Calculated properties

Calculations on InGa2AlO6 in R3 with MACE-MPA-0 (machine-learned potential) yield a Hill-averaged shear modulus G$_H$ of 83.64 GPa, a Hill Young's modulus E$_H$ of 217.8 GPa, an elastic stiffness coefficient c$_{11}$ of 335.5 GPa, an elastic stiffness coefficient c$_{12}$ of 155.1 GPa, an elastic stiffness coefficient c$_{13}$ of 103.8 GPa and an elastic stiffness coefficient c$_{33}$ of 275.9 GPa.

Calculations on 211 MAX phase Nb$_2$AlC ((0001) biaxial strain, ε = +0.75%) with PET-OMat-S (machine-learned potential) yield a V/N of 14.9 Å3/atom.

Calculations on a 2D sheet of SrPbPI with PBEsol (remark: doubtful) yield an E$_{vac}$ − E$_{VBM}$ of 6.08 eV.

With LDA, we obtain for trigonal TaMo$_3$S$_4$Se$_4$ in P3m1, No. 156 ((0001) biaxial strain, ε = +2%) a DOS near E$_F$ (about ±0.4 eV) of 0.217 states/eV per atom.

Calculations on anatase-type ZrO$_2$ (+3% [001] uniaxial strain, lateral dimensions fixed) with PBEsol yield an average nearest-neighbor distance ⟨d$_{NN}$⟩ of 2.079 Å, a minimum first-shell distance around Zr of 2.079 Å and a maximum first-shell bond length around zirconium of 2.179 Å.

Calculations on rhombohedral PbMgS$_2$ in R3m, No. 160 (pressure: 2 GPa) with HSE06@PBE yield a calculated VBM–CBM gap of 1.63 eV.

Calculations on tetragonal ordered Ge$_{0.2}$Si$_{0.8}$C in I-4m2, No. 119 (-1.2% [110] uniaxial strain) with PET-OMat-S+D3(BJ) (machine-learned potential) yield an energy relative to the unstrained structure of 1.387 meV atom⁻¹ and a uniaxial normal stress (compression negative) of -3.564 GPa.

Calculations on hexagonal AlB$_3$P$_4$ in P-6m2, No. 187 with PBE+D3(BJ) yield a V/N of 17.6 Å3/atom.

With rSCAN, we obtain for BaSrSi4 in P2/m (+1.5% biaxial strain in the (010) plane) a DOS near E$_F$ (about ±0.2 eV) of 0.223 states/eV per atom.

Calculations on rhombohedral CaCdC$_2$O$_6$ in R-3, No. 148 ((10-10) biaxial strain, ε = +1%) with PET-OMat-S (machine-learned potential) yield an energy relative to the unstrained structure of 0.863 meV atom⁻¹ and a half-trace of the in-plane stress tensor (compression negative) of 1.125 GPa.

With PET-MAD-S 1.6 (machine-learned potential), we obtain for a sheet of GaS (-0.5% uniaxial strain in its plane, at right angles to a shortest lattice vector) a frequency of the lowest Γ-point optical mode (negative values denote imaginary frequencies) of 69.64 cm^-1.

Measurements on MnTe (NiAs type, P63/mmc) find an ordered moment of 5 μB (for Mn). Calculations on MnTe in I-4m2 with WC yield a max. atomic spin moment m$_s$ of 4.051 μB.